First-principles data

DFT (PBEsol) predicts that a (110)-oriented LiAg2Ge surface (Fm-3m, #225) (9.1 Å thick film) (remark: doubtful: it includes the strain energy of another functional's geometry) has a surface energy of 0.82 J/m². rigid-ion Morse (force field) predicts that the (100) surface of argutite (germanium(IV) oxide) (13.3 Å thick film) has a surface energy of 2.10 J/m².